DFT-r2SCAN gives ordered Ba0.5Sr0.5Ni2Ge (P-6m2, #187) a G-modulus of 31.9 GPa, a modulus of elasticity in tension of 84.3 GPa, a Poisson's ratio (μ) of 0.32, a density ρ of 6.35 g/cm3, a bulk modulus under hydrostatic loading of 74.4 GPa and an A^U of 3.3. r²SCAN+rVV10 gives Eu2GeI6 (P-31m, #162) an atomic volume of 41.1 Å^3/atom. r²SCAN+rVV10 gives Sr2SnGeN (P21/m) a ħω_p (intraband, unscreened) of 2.23 eV, a minimum principal-axis bare plasma energy ħω_p,min of 0.63 eV, a lowest plasmon energy of 0.78 eV, a spectral width of the transmission window above the plasmon of 0.00 eV, a total solar absorptance of an opaque surface of 64 % and a luminous transmittance of a 10 nm thick film of 38 %. DFT-r2SCAN gives NbFeB4 (P6/mmm) a plasma energy ħω_p of 3.09 eV, an rms electron group velocity at EF of 3.26 ×10⁵ m/s, an electrical resistivity times electron MFP of 17.8 ×10⁻¹⁶ Ω m², a min. plasma freq. of 3.02 eV, a highest plasma frequency ωp in any direction of 3.21 eV and a ρλ along the most favorable axis of 16.1 ×10⁻¹⁶ Ω m². DFT-r2SCAN gives Pd6GaTe (P4/mmm, #123) a ⟨ε2^inter⟩ (800–2500 nm) of 40. r²SCAN+rVV10 predicts that Tl4OF2 (I-42m, #121) has an energy separation between the two highest valence bands of 0.93 eV. DFT-r2SCAN predicts that Zr6C2ON3 (C2/m, #12) has a mean Bader atomic volume of zirconium of 11.7 Å3, a mean Bader atomic volume of carbon of 14.1 Å3, a mean Bader atomic volume of oxygen of 12.2 Å3 and a mean Bader atomic volume of nitrogen of 12.9 Å3. r²SCAN+rVV10 gives Y2GeCl2 (R-3m, #166) an electron DOS mass mde of 1.7 mₑ, an effective DOS Nc (T = 300 K) of 5.5e+19 per cm³, an energy separation to the next conduction band of 2.05 eV, an effective mass of holes of 1.0 mₑ, a hole DOS mass mdh of 2.5 mₑ and a hole effective density of states (Nv) at 300 K of 9.7e+19 per cm³. r²SCAN+rVV10 gives Tc(HF2)F4 (P-1, #2) a Tc local moment of 1.05 μ_B. DFT-r2SCAN gives V3NiPt4 (Pmmm, #47) a N(EF) with SOC of 0.81 per eV per atom and a cohesive energy with SOC of 5.41 eV/atom. DFT-r2SCAN gives CsCl-type LuMg a mean Bader atomic volume of lutetium of 26.3 Å3 and a mean Bader atomic volume of magnesium of 25.1 Å3. r²SCAN+rVV10 gives Cs4AuH2Cl (P2/m, #10) a number of electrons in occupied 3p states per Cl atom of 5.8 and a Cl 3p-band center vs. VBM (occupied states) of -2.58 eV.